{"compound": "C1 N4 Si2", "space_group": "Aea2", "system": "Zn interstitial defect (Zn_i)", "method": "r2SCAN", "remark": "this charge state isn't settled", "distance from the Zn atom to its nearest neighbour, C (charge -1) [Å]": 2.08, "distance from the Zn atom to its nearest neighbour, C (charge -2) [Å]": 1.93, "distance from the Zn atom to its nearest neighbour, C (charge -3) [Å]": 1.94}